Calculated properties

formula; functional; remark; barrier to cross the sheet from its most stable binding site [eV]
one Re atom on a free-standing pristine MoS₂ monolayer with the trigonal prismatic 1H structure; r2SCAN+rVV10; "not checked against measurements; the top is a crossing of two electronic states; assumes that the spin changes freely; a lower state that displaces an atom of the sheet isn't counted"; 2.50
Mo single atom + V_S(top) in free-standing 1T-TiS₂ monolayer; r2SCAN+rVV10; "not checked against measurements; assumes that the spin changes freely"; 1.57
one Y atom on a free-standing octahedral (1T) SnS₂ monolayer missing one S atom from the upper face and a nearest S atom from the lower face; rev-vdW-DF2 on r2SCAN+rVV10 geometries; not checked against measurements; 2.62
one Ir atom on free-standing graphene with a divacancy whose 4 rim atoms each carry one H; HSE06+rVV10 on r2SCAN+rVV10 geometries; "not checked against measurements; leaving the opening costs more; a lower state that displaces an atom of the sheet isn't counted"; 1.74